{"compound": "CoCl2", "system": "sheet, +1% uniaxial strain in its plane, at right angles to a shortest lattice vector", "method": "PBE", "electron affinity [eV]": 5.90}
{"compound": "N₅Ti₃Zr₂", "space_group": "R-3m, #166", "system": "(0001) plane strained biaxially by +0.5%", "method": "PW91", "density of states within about 0.2 eV of the Fermi level [states/eV per atom]": 0.412}
{"compound": "AlGaO₆Sc₂", "space_group": "R3, #146", "method": "MACE-MPA-0+D3(BJ) (machine-learned potential)", "lowest optical phonon at the zone centre (negative if imaginary) [cm⁻¹]": 193.6}
{"compound": "Cd₆SSeTe₄", "space_group": "P3, #143", "method": "PBE", "hole mass (harmonic mean over directions) [m_e]": 0.163}
{"compound": "Be₃CaCo", "space_group": "Cmcm, #63", "method": "PBE", "largest spin moment on one atom [μB]": 0.000}
{"compound": "GeSi", "space_group": "P-3m1, #164", "method": "PET-OMat-S (machine-learned potential)", "lowest optical phonon at the zone centre (negative if imaginary) [cm⁻¹]": 67.17}
{"compound": "Fe5Ni", "space_group": "Cmmm", "system": "at 7.5 GPa", "method": "SCAN", "net moment [μB per atom]": 2.35}
{"compound": "Co₁₆Ge₇Hf₆", "space_group": "Fm-3m, #225", "method": "PBE", "volume [Å³ per atom]": 13.2}